Computed values

Q: What does r²SCAN give for FeWP (Pnma)?
A: The ΔHf is -0.3 eV per atom.

Q: What does PBE give for ZrSiAs (P4/nmm)?
A: The theoretical band gap Eg is 0.0 eV.

Q: What does HSE06 give for NaHSe (Cc)?
A: The theoretical direct gap Eg^dir is 3.70 eV.

Q: What does r²SCAN give for Au13Na5 (R3m)?
A: The volume per atom is 21 Å^3/atom.